NO adsorbed on bare cubic TaN(100), distorted, coverage 0.65 per nm², intact | rev-vdW-DF2 (remark: the thin slab distorts; the surface is metastable, as it has a lower form; a bond of the surface opens) | shortest adsorbate–surface N–Ta distance: 1.84 Å